DFT results

Al2AuCu9 in P-3m1; WC (remark: doubtful: it includes the strain energy of another functional's geometry); mixing energy relative to AuCu3 and AlCu3 in the Pm-3m structure: 12.53 meV/atom